Calculated properties

Q: What does DD-PBE0 give for the Cl_O defect in melt-quenched amorphous InGaZnO₄ (quench rate: 270 K/ps) (at an O site originally bonded to Zn at 1.87 Å, Zn at 1.98 Å, In at 2.08 Å, In at 2.22 Å) (remark: a learned potential made the glass; not checked against measurements; one site in one model; includes a lasting rearrangement of the glass)?
A: The reaction energy of filling the O vacancy (negative if favourable) (from ½Cl2, charge 0 when empty and +1 when filled, Fermi level at the conduction band minimum) is -1.72 eV and the reaction energy of filling the O vacancy (negative if favourable) (from ½Cl2, charge +2 when empty and +1 when filled, Fermi level at the conduction band minimum) is -3.28 eV.

Q: What does rev-vdW-DF2 give for CHCCHC* → 2 CHC* on Ru(10-15)?
A: The C-C distance in the transition state (breaking bond) is 1.78 Å, the magnitude of the transition state's imaginary frequency (rigid slab) is 499 cm-1, the net Bader charge on the adsorbate in the transition state is -1.32 e and the zero-point correction to the forward barrier is -0.13 eV.

Task: estimate the r2SCAN ΔSCF on r2SCAN+rVV10 geometries result for a C atom (in C2H6ClSi; bonded to 3 H and Si; one of 2 alike) of the adsorbed product of the step O-H* + SiMe3Cl → O-SiMe2Cl* + CH4 on α-cristobalite SiO2(101) with 4.9 single silanols per nm² (coverage 0.61 per nm²) (remark: not checked against measurements; the product may have lower forms).
Answer: core-level C 1s binding-energy shift (relative to C bonded to 3 H and Si in gaseous SiMe3Cl) -0.12 eV, initial-state part of the C 1s shift (relative to C bonded to 3 H and Si in gaseous SiMe3Cl) 0.51 eV and final-state (screening) part of the C 1s shift (relative to C bonded to 3 H and Si in gaseous SiMe3Cl) -0.63 eV

Q: What does r2SCAN ΔSCF on r2SCAN+rVV10 geometries give for a Si atom (in C3H9Si; bonded to 3 C, and to O of the surface) of the adsorbed product of the step SiMe3Cl → SiMe3* + Cl* on bare α-Al2O3(0001) (coverage 0.73 per nm²) (remark: its lab check passed, but had no case like this; the product may have lower forms)?
A: The core-level Si 2p3/2 binding energy (from the vacuum level of the adsorbate-free surface, calibrated to one measured line) is 105.92 eV.

Q: What does RPBE//rev-vdW-DF2 give for the surface reaction C₂H₂* + O* ⟶ CHC* + OH* on the Mo(321) slab?
A: The activation barrier from the separately adsorbed reactants is 1.51 eV.

Q: What does DD-PBE0 on HSE06 geometries give for the Wᵢ defect in m-hafnium oxide (charge -3, spin 1/2, about C1 symmetry, nucleus: Hf with 7 O at 2.10 to 2.27 Å and 1 W at 2.57 Å, 2.57 Å from the atom with the most spin) (remark: hardly checked against measurements for such a metal; this charge is never the stable one; the isotropic part lacks core polarization)?
A: The isotropic ¹⁷⁷Hf hyperfine coupling a is 42.0 MHz and the axial ¹⁷⁷Hf hyperfine coupling b (A∥ = a + 2b) is 6.55 MHz.

Task: estimate the ωB97M-V/SMD//B3LYP-D4 result for Si-Ge cleavage by aqueous HF/CH3COOH in a SiH₂(GeH₃)-GeH₃ cluster representing SiGe (3 further explicit waters, etchant at 1 mol/L, its parts already together, associative path) (remark: this method missed its lab check; the change with temperature is unreliable; ωB97M-V's barriers for Ge and SiGe are far above those from measured etch rates).
Answer: Gibbs energy barrier at 80 °C (largest rise from the reactants or any minimum reached first) 99.8 kJ/mol and log10 of the Eyring rate per bond in s⁻¹ (80 °C, 1 mol/L of preassociated etchant) -1.9

Q: What does B2GP-PLYP-D3(BJ)//ωB97X-D3(BJ) give for the gas-phase dissociation c-C3F6 → C3F5 (SMILES F[C]1C(F)(F)C1(F)F) + F (parent molecule: hexafluorocyclopropane) (remark: not checked against measurements)?
A: The bond dissociation energy at 0 K is 4.91 eV.

Q: What does B2GP-PLYP-D3(BJ)//ωB97X-D3(BJ) give for the dipolar dissociation (DD) channel e⁻ + SiCl₃I → Cl⁻ + [SiCl₂I]⁺ + e⁻ (gas phase) (remark: not checked against measurements)?
A: The thermochemical threshold energy at 0 K is 8.51 eV.

Task: estimate the PBE0-D3(BJ)/SMD//B3LYP-D4 result for the aqueous cleavage of the Ge-H bond of GeH(SiH3)F-H (a cluster model of SiGe) by OH⁻ (3 further explicit waters, etchant at 1 mol/L, associative path) (remark: this method missed its lab check; the change with temperature is unreliable; ωB97M-V's barriers for Ge and SiGe are far above those from measured etch rates).
Answer: log10 of the Eyring rate per bond in s⁻¹ (80 °C, 1 mol/L of etchant) -1.4

Q: What does DFT-PBEsol give for the band of the Ge-H stretch of GeH bonded to three Ge (3 modes per cell) at the reacting site after the step H2S(g) → SH* + H* (at two bonded surface atoms (bare Ge and bare Ge)) on otherwise H-passivated (110) surface of Ge (1.4 nm² cell) (remark: not checked against measurements; the product may have lower forms)?
A: The infrared intensity (per cell, field normal to the surface) is 28 km/mol.

Q: What does DFT-r2SCAN give for tetragonal (P42/nmc) HfO2 with Al on 3.12% of the cation sites and Nb on 3.12% of the cation sites (stress-free, one quasi-random Hf30AlNbO64 cell) (remark: not checked against measurements; the tetragonal cell is distorted, and is tetragonal only on average; the cell is held, and may deform if free)?
A: The mean optical permittivity is 4.65.